| crystal | case | functional | remark | ETS − E(site⁰) − E(H2, gas) [eV] |
|---|---|---|---|---|
| oxygen vacancy (V_O) in the vicinity of the HfO2/Si(001) interface | 6.5 Å into the amorphous HfO2 from interface 1, the upper (001) face of Si against HfO2, total charge 0, reaction: the O vacancy + H2 → 2 H on its cations | HSE06 | one path at one site in one model; the H2 is bound to the site; a doubtful saddle; no saddle lies above both ends; not checked against measurements | 0.77 |